Compound & Space group & Theory & Result \\
\hline
BaHo2Te4 & Pnma & the study of doping limits (r²SCAN+rVV10, against HSE06's band edges) & E_CBM − E_pin for n-type doping -0.88 eV; lowest Fermi level attainable by p-type doping, referenced to the VBM -0.62 eV \\
MgZn7O8 & Cm & the study of doping limits (r²SCAN, against HSE06's band edges) & E_CBM − E_pin for n-type doping -1.71 eV; lowest Fermi level attainable by p-type doping, referenced to the VBM 0.13 eV \\
HgBeS2 & No. 122 & the study of doping limits (r²SCAN, against HSE06's band edges) & E_CBM − E_pin for n-type doping 0.50 eV; lowest Fermi level attainable by p-type doping, referenced to the VBM 0.06 eV; larger of the doping-limit offsets EC − E_lim(n) and E_lim(p) − EV 0.50 eV \\
Sr2ZnN2 & No. 139 & the study of doping limits (r²SCAN, against HSE06's band edges) & E_CBM − E_pin for n-type doping -0.96 eV; lowest Fermi level attainable by p-type doping, referenced to the VBM 0.69 eV; larger of the doping-limit offsets EC − E_lim(n) and E_lim(p) − EV 0.69 eV \\
K2HgSnTe4 & No. 121 & the study of doping limits (r²SCAN+rVV10, against HSE06's band edges) & E_CBM − E_pin for n-type doping -0.49 eV; lowest Fermi level attainable by p-type doping, referenced to the VBM 0.25 eV \\
In12Ga4Ir2O15 & No. 34 & the study of doping limits (r²SCAN, against HSE06's band edges) & E_CBM − E_pin for n-type doping 0.27 eV; lowest Fermi level attainable by p-type doping, referenced to the VBM 0.87 eV \\
Cs2HgSiTe4 & No. 121 & the study of doping limits (r²SCAN+rVV10, against HSE06's band edges) & E_CBM − E_pin for n-type doping 0.25 eV \\
TiW2O8 & P2/c & the study of doping limits (r²SCAN, against HSE06's band edges) & E_CBM − E_pin for n-type doping 0.39 eV \\
CdAlBiTe & No. 31 & the study of doping limits (r²SCAN, against HSE06's band edges) & E_CBM − E_pin for n-type doping -0.40 eV \\
Cu2TiTe3 & No. 12 & the study of doping limits (r²SCAN, against HSE06's band edges) & E_CBM − E_pin for n-type doping -0.02 eV; lowest Fermi level attainable by p-type doping, referenced to the VBM -0.50 eV \\
Ag2CdGeTe2Se2 & C2 & the study of doping limits (r²SCAN, against HSE06's band edges) & E_CBM − E_pin for n-type doping 0.06 eV; lowest Fermi level attainable by p-type doping, referenced to the VBM 0.21 eV \\
BaSiP2 & No. 15 & the study of doping limits (r²SCAN+rVV10, against HSE06's band edges) & E_CBM − E_pin for n-type doping -0.45 eV \\
Hg3BeSe4 & P-43m & the study of doping limits (r²SCAN+rVV10, against HSE06's band edges) & E_CBM − E_pin for n-type doping -0.31 eV \\
InGeS3 & No. 162 & the study of doping limits (r²SCAN+rVV10, against HSE06's band edges) & E_CBM − E_pin for n-type doping -0.13 eV \\
stannite Cu2CdSnS4 & I-42m & the study of doping limits (r²SCAN, against HSE06's band edges) & E_CBM − E_pin for n-type doping 0.22 eV; lowest Fermi level attainable by p-type doping, referenced to the VBM 0.20 eV \\
defect chalcopyrite HgIn2Te4 & - & the study of doping limits (r²SCAN, against HSE06's band edges) & E_CBM − E_pin for n-type doping -0.08 eV; lowest Fermi level attainable by p-type doping, referenced to the VBM 0.45 eV \\
Tm2MgTiO6 & No. 14 & the study of doping limits (r²SCAN, against HSE06's band edges) & E_CBM − E_pin for n-type doping 0.33 eV; lowest Fermi level attainable by p-type doping, referenced to the VBM 1.93 eV; lower of the two doping limits, each measured into the gap from its band edge 0.33 eV \\
Hg2Cd2ZnTe5 & No. 119 & the study of doping limits (r²SCAN, against HSE06's band edges) & E_CBM − E_pin for n-type doping -0.27 eV; lowest Fermi level attainable by p-type doping, referenced to the VBM -0.22 eV \\
TbGa3(BO3)4 & R32 & the study of doping limits (r²SCAN, against HSE06's band edges) & E_CBM − E_pin for n-type doping 1.84 eV; lowest Fermi level attainable by p-type doping, referenced to the VBM 1.30 eV \\
TmBi2O4Br & No. 123 & the study of doping limits (r²SCAN, against HSE06's band edges) & E_CBM − E_pin for n-type doping -0.58 eV; lowest Fermi level attainable by p-type doping, referenced to the VBM 0.73 eV \\
B3 MgTe & - & the study of doping limits (r²SCAN+rVV10, against HSE06's band edges) & E_CBM − E_pin for n-type doping -0.04 eV; lowest Fermi level attainable by p-type doping, referenced to the VBM 0.31 eV; larger of the doping-limit offsets EC − E_lim(n) and E_lim(p) − EV 0.31 eV \\
herzenbergite (SnS) & - & the study of doping limits (r²SCAN+rVV10, against HSE06's band edges) & E_CBM − E_pin for n-type doping 0.08 eV; lowest Fermi level attainable by p-type doping, referenced to the VBM -0.44 eV; lower of the two doping limits, each measured into the gap from its band edge -0.44 eV \\
CaCd2Se2S & No. 36 & the study of doping limits (r²SCAN+rVV10, against HSE06's band edges) & E_CBM − E_pin for n-type doping 0.09 eV \\
Ca3(BO3)2 & R-3c & the study of doping limits (r²SCAN, against HSE06's band edges) & E_CBM − E_pin for n-type doping 1.383 eV; lowest Fermi level attainable by p-type doping, referenced to the VBM 0.70 eV \\